Calculated properties

When Mg2AsN3 (Cmc2_1, #36) is calculated with AM05, the electron effective mass m* is 0.27 mₑ.